Simulation summary

PBEsol predicts that a neutral Cd monovacancy (next to 9 Cd and 3 Sn) in rhombohedral Cd₅Sn in R32 (24-atom cell) (remark: doubtful) has a D(E) averaged from about 0.4 eV below to about 0.4 eV above EF of 0.364 states/eV per atom.
PET-OMAD-S (machine-learned potential) predicts that a neutral Li antisite on the Sn site in rhombohedral Li₄Mg₂PbSn in R-3m (32-atom cell, from the pure elements) has a formation energy of 1.4 eV.